DFT results

compound, symmetry, system, functional, remark, result, measured
ScTaGe4, F222, "(110) surface, 6.7 Å film", DFT (PBE), -, mean density of states in a window of roughly ±0.2 eV centred on EF 0.451 states/eV per atom, -
C2SiTi, "P3m1, no. 156", "(11-20) slab, 4.9 Å film", HSE03, -, electron affinity (EA) 3.53 eV, -
As2Ga3P, "Pmn21, no. 31", "(100) slab, 4.0 Å film", PBEsol+D3(BJ), doubtful: it includes the strain energy of another functional's geometry, surface energy σ 0.87 J/m^2, -
GeSi7W4, "Pm, no. 6", "indium replacing silicon (In_{Si}) (site 4 of 7), 7.14% In", DFT (PBE), -, mean density of states in a window of roughly ±0.4 eV centred on EF 0.206 states/eV per atom, -
monoclinic HfO2, "P21/c, no. 14", "(010) slab, 10.4 Å film", AM05, doubtful: it includes the strain energy of another functional's geometry, surface energy σ 2.59 J/m^2, -
C15 ZrCo2, Fd-3m, "Nb substituting for Zr, 25% Nb", DFT (PBEsol), -, mean density of states in a window of roughly ±0.4 eV centred on EF 1.297 states/eV per atom, -
N4Ta3W, "P-6m2, no. 187", "molybdenum replacing tungsten (Mo_{W}), 1 in 4", DFT (PBE), -, length of lattice vector a 2.941 Å; cell parameter along the c axis 11.53 Å; average distance from the dopant site to its 6 nearest neighbors 2.226 Å; per-atom volume change ΔV/V0 -0.053 %, -
stishovite (O2Si), -, "(001) slab, 4.0 Å film", HSE06@PBE, -, electron affinity (EA) 4.60 eV, O2Si (phase not stated): electron affinity 0.9 eV
bcc Fe, -, "(111) slab, 6.4 Å film", DFT (PBEsol), -, mean distance to the closest neighbouring atom 2.343 Å; film thickness (nucleus to nucleus) 5.456 Å; shortest interatomic distance 2.330 Å, -
anhydrite (CaSO4), Cmcm, "(001) surface, 10.5 Å film", r2SCAN+D3(BJ)-ATM, -, theoretical min. direct gap 6.959 eV, -
Cd2Hg2SeTe3, "P3m1, no. 156", -, DFT-LDA, -, theoretical occupied-unoccupied gap 0.000 eV, -
FeSb2, "Pnnm, no. 58", "(010) slab, 6.4 Å film", r2SCAN meta-GGA, doubtful, mean density of states in a window of roughly ±0.2 eV centred on EF 0.283 states/eV per atom, -
Bi2Sb4Te9, "Cm, no. 8", -, PBEsol+D3(BJ), doubtful: it includes the strain energy of another functional's geometry, ΔEf -0.11 eV/atom, -
AgAlO2, P63/mmc, "Hg substituting for Al, under +1% of biaxial strain in the (0001) plane, 25% Hg", DFT (PBEsol), "doubtful: the moment doesn't fit the electron count, so bands are partly filled on this k-mesh", total spin moment per cell 0.580 μB; maximum local spin moment 0.204 μB, -
K8PSb5, "Cm, no. 8", -, DFT (PBE), -, ΔEf -0.41 eV/atom, -
Al2C2Ti3V, "P3m1, no. 156", "tantalum replacing titanium (Ta_{Ti}) (site 3 of 3), 1 in 12", r2SCAN meta-GGA, -, energy of substitution 0.32 eV, -
Co3Pd2, -, "(001) film, about 8 Å thick ({210} on the underlying cubic axes), with Cu for the outermost Pd", DFT (PBEsol), -, mean density of states in a window of roughly ±0.2 eV centred on EF 1.144 states/eV per atom; spin polarisation of the electronic states near the Fermi level -70.94 %; maximum local spin moment 1.834 μB, -
Zr3N2, R-3c, "Sn substituting for Zr, 16.7% Sn", DFT (PBE), -, mean density of states in a window of roughly ±0.4 eV centred on EF 0.394 states/eV per atom, -
ZnS, P42/mnm, -, r2SCAN meta-GGA, -, length of lattice vector a 6.543 Å; cell parameter along the c axis 3.836 Å; density 3.941 g/cc; mean distance to the closest neighbouring atom 2.304 Å; shortest interatomic distance 2.304 Å, "ZnS (β, hexagonal 6mm, P63mc): density 4.1 g/cm³ (single crystal)"
Zn3SiGe2S9, -, sheet, DFT (PBEsol), -, mean distance to the closest neighbouring atom 2.304 Å; vertical height h between the lowest and highest atoms 6.002 Å; length of lattice vector a 6.069 Å; mean Si–neighbor distance (6 nearest neighbors) 2.325 Å; mean Ge–neighbor distance (6 nearest neighbors) 2.472 Å, -
LiScTe4, "P21/c, no. 14", "(001) slab, 3.5 Å film", DFT (PBEsol), -, mean distance to the closest neighbouring atom 2.773 Å; film thickness (nucleus to nucleus) 1.220 Å; shortest interatomic distance 2.767 Å, -
BrCs2I, "P4/mmm, no. 123", -, HSE06 hybrid DFT, -, theoretical bandgap energy 5.09 eV, -
Al2GaInN4, "Pm, no. 6", "neutral gallium-on-aluminum antisite (Ga_{Al}) (site 1 of 2), 32-atom cell, from the pure elements", DFT (PBEsol), -, energy of formation 1.81 eV, -
GaAlN2, P3m1, "(11-20) surface, 9.4 Å film", PBEsol+D3, -, electron affinity (EA) 3.43 eV, -